Computed values

compound  symmetry  lab value  functional  remark  calculated VBM–CBM gap [eV]
LaOTl  P4/nmm, tetragonal  -  r2SCAN meta-GGA  -  0.00
BaLiPuTe3  Cmcm, orthorhombic  -  HSE06 hybrid DFT  -  1.65
Br10Ce6Ru  P-1, triclinic  -  r²SCAN+U  -  0.39
Cs2KInCl5  Cmc21  -  r²SCAN+rVV10  -  0.00
Cl4InMnTl  P2_1/m, monoclinic  -  HSE06 hybrid DFT  -  3.74
AuBaLaTe3  Pnma, orthorhombic  -  r²SCAN+rVV10  -  1.14
MgO9Sr3Tc2  P-3m1, trigonal  -  HSE06 hybrid DFT  -  1.35
CuN4Na2O12  P2_1/c, monoclinic  -  HSE06 hybrid DFT  -  4.02
BrCu3F4  C2/c, monoclinic  -  HSE06 hybrid DFT  -  0.29
AlGaMgTe4  I-4, tetragonal  -  HSE06 hybrid DFT  -  2.16
O2Si  Ima2, orthorhombic  O2Si (quartz, P3121): band gap = 9.0 eV (approximate)  HSE06 hybrid DFT  -  7.45
NaSnICl2  P21/m  -  r²SCAN+rVV10  -  3.02
SrFe2P2  I4/mmm  band gap = 0 eV (a metal, no gap)  HSE06 hybrid DFT  -  0.00
Nd2NpS6Tl3  C2/m, monoclinic  -  HSE06 hybrid DFT  4f levels left out  2.32
C11H10O4  P-1, triclinic  -  HSE06 hybrid DFT  -  3.58
HgCdBr4  P-4m2  -  r²SCAN+rVV10  -  2.11
FrInO  Cmce, orthorhombic  -  HSE06 hybrid DFT  -  0.00
barysilite-type O7Pb3Si2  -  -  HSE06 hybrid DFT  -  3.71
Ac2Rb3Te6U  C2/m, monoclinic  -  r²SCAN+rVV10  -  0.64
Br10RbRe3  C2/m, monoclinic  -  HSE06 hybrid DFT  -  1.52
Au2La8Pt  C2/m, monoclinic  -  r2SCAN meta-GGA  -  0.00
Cs2LiMn(CN)6  Fm-3m  -  HSE06 hybrid DFT  -  2.53
CrP2S7  C2, monoclinic  -  HSE06 hybrid DFT  -  0.00
F6MnZn  R-3, rhombohedral  -  HSE06 hybrid DFT  -  4.82